DFT results

Formula  Space group  System  Functional  Remark  Result
monoclinic ordered Hf₀.₅Zr₀.₅O₂  Pc, No. 7  uniaxial ε_[001] = -2.4%, ε⊥ = 0  SevenNet-0 (machine-learned potential)  -  total energy per atom referenced to zero strain 7.273 meV atom⁻¹; uniaxial stress (+ tensile, − compressive) -8.692 GPa
monoclinic Fe₂CoPdNi₄  C2/m, No. 12  +1.5% axial strain in the [010] direction  MACE-MPA-0 (machine-learned potential)  -  total energy per atom referenced to zero strain 1.294 meV atom⁻¹; uniaxial stress (+ tensile, − compressive) 2.337 GPa
orthorhombic MnFe₂Ni₉  Cmmm, No. 65  ε_biax = +1.6% in the (001) plane  MEAM (force field)  -  total energy per atom referenced to zero strain 4.303 meV atom⁻¹; mean biaxial stress (tension positive) 3.755 GPa
monoclinic Zn₂Hg₂S₂TeSe  Pm, No. 6  ε_biax = -1.5% in the (001) plane  Stillinger-Weber (force field)  -  total energy per atom referenced to zero strain 4.204 meV atom⁻¹; mean biaxial stress (tension positive) -1.785 GPa
rhombohedral Hf₂ZrNb₂N₅  R-3m, No. 166  ε_biax = +2% in the (0001) plane  GGA-PBE  doubtful  total energy per atom referenced to zero strain 10.77 meV atom⁻¹
tetragonal Fe₆PtNi  P4/mmm, No. 123  -1.5% axial strain in the [100] direction  SevenNet-0 (machine-learned potential)  -  total energy per atom referenced to zero strain 0.817 meV atom⁻¹; uniaxial stress (+ tensile, − compressive) -0.653 GPa
wurtzite AlP  P63mc  +2% uniaxial strain along [1-100], other dimensions held  PET-OMAD-S (machine-learned potential)  -  total energy per atom referenced to zero strain 3.683 meV atom⁻¹; uniaxial stress (+ tensile, − compressive) 2.813 GPa
monoclinic Mg₅ZnO₆  C2/m, No. 12  ε_biax = -1.5% in the (010) plane  rigid-ion Morse (force field)  -  total energy per atom referenced to zero strain 4.692 meV atom⁻¹; mean biaxial stress (tension positive) -5.436 GPa